Computed values

Task: estimate the r2SCAN+rVV10+SOC result for Pb₄SeS₂Te (C2/m).
Answer: energy relative to the composition-weighted average of Pb₄S₃Te and Pb₄Se₃Te in their C2/m forms -1.797 meV atom⁻¹